First-principles data

N-type carriers in H4Na2Pt (I4/mmm) was studied in HSE06 with spin–orbit coupling, where its thermopower at 600 K for a doping level of 1e+18 cm⁻³ equals -506 μV K⁻¹, its thermopower at 600 K for a doping level of 1e+19 cm⁻³ equals -310 μV K⁻¹ and its thermopower at 600 K for a doping level of 1e+20 cm⁻³ equals -133 μV K⁻¹.
Within HSE06 with spin–orbit coupling, n-type carriers in rock salt cadmium selenide is found to have a thermopower at 600 K for a doping level of 1e+18 cm⁻³ of -74 μV K⁻¹, a thermopower at 600 K for a doping level of 1e+19 cm⁻³ of -184 μV K⁻¹ and a thermopower at 600 K for a doping level of 1e+20 cm⁻³ of -105 μV K⁻¹.
Within HSE06 with spin–orbit coupling, positive charge carriers (holes) in As4Sn3 (P-43m) is found to have a thermopower at 600 K for a doping level of 1e+18 cm⁻³ of 707 μV K⁻¹, a thermopower at 600 K for a doping level of 1e+19 cm⁻³ of 508 μV K⁻¹, a thermopower at 600 K for a doping level of 1e+20 cm⁻³ of 310 μV K⁻¹ and a thermopower at 600 K for a doping level of 1e+21 cm⁻³ of 120 μV K⁻¹.
Within r2SCAN with spin–orbit coupling, positive charge carriers (holes) in orthorhombic cesium aluminum hydride (remark: The holes are so heavy that they may hop rather than move in bands, which the calculation assumes) is found to have a thermopower at 600 K for a doping level of 1e+18 cm⁻³ of 832 μV K⁻¹, a thermopower at 600 K for a doping level of 1e+19 cm⁻³ of 633 μV K⁻¹, a thermopower at 600 K for a doping level of 1e+20 cm⁻³ of 435 μV K⁻¹ and a thermopower at 600 K for a doping level of 1e+21 cm⁻³ of 235 μV K⁻¹.
Holes in SbB2O4F (P32) was studied in HSE06 with spin–orbit coupling, where its thermopower at 600 K for a doping level of 1e+18 cm⁻³ equals 749 μV K⁻¹, its thermopower at 600 K for a doping level of 1e+19 cm⁻³ equals 551 μV K⁻¹, its thermopower at 600 K for a doping level of 1e+20 cm⁻³ equals 354 μV K⁻¹ and its thermopower at 600 K for a doping level of 1e+21 cm⁻³ equals 165 μV K⁻¹.
Within HSE06 with spin–orbit coupling, n-type carriers in cubic magnesium nitride is found to have a thermopower at 600 K for a doping level of 1e+18 cm⁻³ of -389 μV K⁻¹, a thermopower at 600 K for a doping level of 1e+19 cm⁻³ of -200 μV K⁻¹ and a thermopower at 600 K for a doping level of 1e+20 cm⁻³ of -64 μV K⁻¹.
Positive charge carriers (holes) in Li2CaSiO4 (lithium calcium silicate) (I-42m) was studied in r2SCAN with spin–orbit coupling, where its thermopower at 600 K for a doping level of 1e+18 cm⁻³ equals 773 μV K⁻¹, its thermopower at 600 K for a doping level of 1e+19 cm⁻³ equals 575 μV K⁻¹, its thermopower at 600 K for a doping level of 1e+20 cm⁻³ equals 381 μV K⁻¹ and its thermopower at 600 K for a doping level of 1e+21 cm⁻³ equals 210 μV K⁻¹.
Positive charge carriers (holes) in C2H3AgN4 (C2/c) was studied in HSE06 with spin–orbit coupling, where its thermopower at 600 K for a doping level of 1e+18 cm⁻³ equals 765 μV K⁻¹, its thermopower at 600 K for a doping level of 1e+19 cm⁻³ equals 567 μV K⁻¹, its thermopower at 600 K for a doping level of 1e+20 cm⁻³ equals 368 μV K⁻¹ and its thermopower at 600 K for a doping level of 1e+21 cm⁻³ equals 166 μV K⁻¹.
N-type carriers in F6Hg3S2Si (P-3m1) was studied in HSE06 with spin–orbit coupling, where its thermopower at 600 K for a doping level of 1e+18 cm⁻³ equals -537 μV K⁻¹, its thermopower at 600 K for a doping level of 1e+19 cm⁻³ equals -340 μV K⁻¹, its thermopower at 600 K for a doping level of 1e+20 cm⁻³ equals -156 μV K⁻¹ and its thermopower at 600 K for a doping level of 1e+21 cm⁻³ equals -40 μV K⁻¹.
Holes in Cu2InAlSe2S2 (P1) was studied in r2SCAN with spin–orbit coupling (remark: The undoped crystal's own electrons and holes change the coefficient by 10 μV/K or more up to 10¹⁸ per cm³ at 900 K, and the second set's often at heavier doping and lower temperature too. Those values hang on the gap, and on giving electrons and holes the same relaxation time. r2SCAN usually makes a gap too narrow. HSE06 gives these bands a gap of 1.71 eV), where its thermopower at 600 K for a doping level of 1e+18 cm⁻³ equals 696 μV K⁻¹, its thermopower at 600 K for a doping level of 1e+19 cm⁻³ equals 498 μV K⁻¹, its thermopower at 600 K for a doping level of 1e+20 cm⁻³ equals 308 μV K⁻¹ and its thermopower at 600 K for a doping level of 1e+21 cm⁻³ equals 153 μV K⁻¹.
Within r2SCAN with spin–orbit coupling, n-type carriers in Ag3P7Si (P2_1/m) (remark: The undoped crystal's own electrons and holes change the coefficient by 10 μV/K or more up to 10¹⁸ per cm³ at 600 K and up to 10¹⁹ at 900 K, and the second set's often at heavier doping and lower temperature too. Those values hang on the gap, and on giving electrons and holes the same relaxation time. r2SCAN usually makes a gap too narrow. HSE06 gives these bands a gap of 0.96 eV) is found to have a thermopower at 600 K for a doping level of 1e+18 cm⁻³ of -522 μV K⁻¹, a thermopower at 600 K for a doping level of 1e+19 cm⁻³ of -382 μV K⁻¹, a thermopower at 600 K for a doping level of 1e+20 cm⁻³ of -201 μV K⁻¹ and a thermopower at 600 K for a doping level of 1e+21 cm⁻³ of -67 μV K⁻¹.
Within HSE06 with spin–orbit coupling, positive charge carriers (holes) in CaSe3Sn2 (Immm) is found to have a thermopower at 600 K for a doping level of 1e+18 cm⁻³ of 435 μV K⁻¹, a thermopower at 600 K for a doping level of 1e+19 cm⁻³ of 246 μV K⁻¹, a thermopower at 600 K for a doping level of 1e+20 cm⁻³ of 109 μV K⁻¹ and a thermopower at 600 K for a doping level of 1e+21 cm⁻³ of 76 μV K⁻¹.
Within HSE06 with spin–orbit coupling, holes in CaBe2As2 (P-3m1) is found to have a thermopower at 600 K for a doping level of 1e+18 cm⁻³ of 452 μV K⁻¹, a thermopower at 600 K for a doping level of 1e+19 cm⁻³ of 265 μV K⁻¹ and a thermopower at 600 K for a doping level of 1e+20 cm⁻³ of 127 μV K⁻¹.
Within HSE06 with spin–orbit coupling, positive charge carriers (holes) in CaF6Se (R-3) is found to have a thermopower at 600 K for a doping level of 1e+18 cm⁻³ of 796 μV K⁻¹, a thermopower at 600 K for a doping level of 1e+19 cm⁻³ of 598 μV K⁻¹, a thermopower at 600 K for a doping level of 1e+20 cm⁻³ of 400 μV K⁻¹ and a thermopower at 600 K for a doping level of 1e+21 cm⁻³ of 205 μV K⁻¹.
Within HSE06 with spin–orbit coupling, holes in Y2O2(CN2) (P-3m1) is found to have a thermopower at 600 K for a doping level of 1e+18 cm⁻³ of 796 μV K⁻¹, a thermopower at 600 K for a doping level of 1e+19 cm⁻³ of 598 μV K⁻¹, a thermopower at 600 K for a doping level of 1e+20 cm⁻³ of 400 μV K⁻¹ and a thermopower at 600 K for a doping level of 1e+21 cm⁻³ of 202 μV K⁻¹.
Positive charge carriers (holes) in Ba3F16Mg4Sr (Cm) was studied in r2SCAN with spin–orbit coupling (remark: The holes are so heavy that they may hop rather than move in bands, which the calculation assumes), where its thermopower at 600 K for a doping level of 1e+18 cm⁻³ equals 779 μV K⁻¹, its thermopower at 600 K for a doping level of 1e+19 cm⁻³ equals 581 μV K⁻¹, its thermopower at 600 K for a doping level of 1e+20 cm⁻³ equals 383 μV K⁻¹ and its thermopower at 600 K for a doping level of 1e+21 cm⁻³ equals 188 μV K⁻¹.